Cu₂GeSSe₂ (Cmc2₁) (ε_biax = +1.2% in the (010) plane) was studied in MACE-MPA-0 (machine-learned potential), where its lowest optical phonon at the zone centre (negative if imaginary) equals 47.72 cm⁻¹.
Within MACE-MPA-0 (machine-learned potential), YTiN (P4/nmm) is found to have a volume of 16 Å³/atom.
EuMnSbF (Pmmn) (at 1.5 GPa) was studied in PET-OMat-S (machine-learned potential) (remark: doubtful: it relaxed to a cell whose proportions differ from the given one's by over 8%; without LO-TO splitting), where its top optical phonon equals 228 cm-1.
Within HSE06 hybrid DFT, Al₄PAs₃ (P4̄m2) (ε_biax = +1% in the (001) plane) is found to have a calculated band gap of 2.0 eV.
Within HSE03, W₂AuPd₃ (Pmm2) (uniaxially strained by +2.4% along [001]) is found to have a density of states within about 0.2 eV of the Fermi level of 0.441 states/eV per atom, an energy relative to the unstrained cell of 7.844 meV/atom and a uniaxial stress, positive in tension of 6.638 GPa.
NiAuCu₂ (R3m) was studied in EAM (force field), where its shear modulus (Hill average) equals 27.47 GPa, its Young's modulus (Hill average) equals 76.92 GPa, its elastic constant C11 equals 169.2 GPa, its elastic constant C12 equals 103.8 GPa, its elastic constant C13 equals 99.42 GPa and its elastic constant C33 equals 214.7 GPa.
BaBeSi (Pnma) was studied in PET-OMAD-S (machine-learned potential) (remark: without LO-TO splitting), where its top optical phonon equals 542 cm-1.
LiAuH₂ (R3̄m) was studied in MACE-MPA-0 (machine-learned potential), where its bulk modulus equals 29 GPa.
Within GGA-PBEsol, InSnSb (F-43m) (remark: doubtful) is found to have a density of states within about 0.4 eV of the Fermi level of 0.496 states/eV per atom.
LaSF (P63/mmc) was studied in r2SCAN meta-GGA (remark: without LO-TO splitting), where its top optical phonon equals 328 cm-1.
Mo₆IrAl (P4/mmm) was studied in DFT-LDA, where its volume equals 15 Å³/atom.
Within GGA-PBEsol, RaS (Fm3̄m) is found to have a mean electronic relative permittivity of 4.863, a long-wavelength refractive index (mean over directions) of 2.205 and a birefringence (extraordinary less ordinary index) of 0.000.
Within HSE06 hybrid DFT, NiAs-type MgSe is found to have a calculated smallest direct gap of 3.409 eV. Measurements on MgSe (zincblende, F-43m) find a band gap of 4.0 eV.
ScTiZr₆Cu₄ (I4mm) (ε_biax = -1.2% in the (001) plane) was studied in HSE06 hybrid DFT, where its volume equals 19 Å³/atom.
Within PBEsol+SOC, Y4AsP2Se (P2/m) is found to have a density of states within about 0.2 eV of the Fermi level of 0.218 states/eV per atom.
Within GGA-PBEsol, CsNaMg₂As₂ (P4mm) is found to have a hole mass (harmonic mean over directions) of 0.560 m_e, a shear modulus (Hill average) of 11.37 GPa, a Young's modulus (Hill average) of 29.00 GPa, an elastic constant C11 of 63.56 GPa and an elastic constant C12 of 3.97 GPa.